Simulation summary

We ran r2SCAN+D3(BJ) on Cd2Zn2Se3Te (C2) and found that its hole mass (harmonic mean over directions) is 0.249 m_e.
When Ga5Sb3Se3 (Pmm2) is calculated with GLLB-SC, the hole mass (harmonic mean over directions) is 0.206 m_e.
We ran r²SCAN on Cd5MgS3Te3 (Cm) and found that its hole mass (harmonic mean over directions) is 0.363 m_e.
When CdGeO3 (cadmium metagermanate) (R-3c) (at 20 GPa) is calculated with rSCAN, the hole mass (harmonic mean over directions) is 1.866 m_e.
We ran LAK on cubic SrTiO3 (Pm-3m) (remark: doubtful) and found that its hole mass (harmonic mean over directions) is 1.193 m_e.
When Rb2SrCaAsP (Pm) is calculated with GGA-PBEsol, the hole mass (harmonic mean over directions) is 0.961 m_e.
When ZnCd2HgS4 (I-42m) is calculated with GGA-PBEsol, the hole mass (harmonic mean over directions) is 0.225 m_e and the median energy of the optical transitions is 5.017 eV.
We ran mTASK on alpha-magnesium sesquicarbide (remark: doubtful) and found that its hole mass (harmonic mean over directions) is 1.248 m_e.
When SrTa2O6 (strontium metatantalate) (P4/mmm) (+1% biaxial strain in the (001) plane) is calculated with GGA-PBEsol (remark: doubtful), the hole mass (harmonic mean over directions) is 1.441 m_e.
When CdMnSe2 (R3m) is calculated with r²SCAN (remark: not the ground state), the hole mass (harmonic mean over directions) is 0.253 m_e and the largest spin moment on one atom is 4.455 μB.
When CsCdIrCl6 (P312) is calculated with HLE17 (remark: doubtful), the hole mass (harmonic mean over directions) is 4.070 m_e.
When Bi2WO6 (BWO) (Aea2) (+2% biaxial strain in the (100) plane) is calculated with r²SCAN, the hole mass (harmonic mean over directions) is 4.267 m_e, the energy relative to the unstrained cell is 4.274 meV/atom and the mean in-plane stress, positive in tension is 2.374 GPa.
We ran r²SCAN on Cu2HgSiSeS2Te (Cm) (remark: doubtful) and found that its hole mass (harmonic mean over directions) is 0.786 m_e.
When GaB4As3PSb (P1) (at 3 GPa) is calculated with GGA-PBEsol, the hole mass (harmonic mean over directions) is 0.230 m_e.
When CsLiTlBi (R3m) is calculated with MGGAC, the hole mass (harmonic mean over directions) is 0.429 m_e.
When W3MoO12 (Pmmm) (+1.6% biaxial strain in the (010) plane, other dimensions held) is calculated with r²SCAN (remark: doubtful), the hole mass (harmonic mean over directions) is 1.724 m_e.
We ran AM05 on Li2AgF3 (P-3m1) (at 1.5 GPa) (remark: doubtful) and found that its hole mass (harmonic mean over directions) is 2.843 m_e.
When chalcopyrite CuBSe2 is calculated with MS-PBEl, the hole mass (harmonic mean over directions) is 0.447 m_e.
When Pb2Hf2ZrO8 (C2/m) is calculated with r²SCAN, the hole mass (harmonic mean over directions) is 0.773 m_e and the median energy of the optical transitions is 7.483 eV.
When Rb2TeSeS4 (P1) (-2.4% uniaxial strain along [001]) is calculated with r2SCAN+D3(BJ)-ATM (remark: doubtful), the hole mass (harmonic mean over directions) is 1.500 m_e.
When Mg3P2 (C2/m) is calculated with r²SCAN, the hole mass (harmonic mean over directions) is 0.500 m_e.
We ran r2SCAN+SOC on LiLuRhSb (F-43m) and found that its hole mass (harmonic mean over directions) is 0.244 m_e.
We ran PBEsol+D3(BJ) on GeS2 (germanium(IV) sulfide) (P41212) and found that its hole mass (harmonic mean over directions) is 0.860 m_e.
We ran mTASK on K2Na3Br5 (C2/m) (remark: doubtful) and found that its hole mass (harmonic mean over directions) is 2.008 m_e.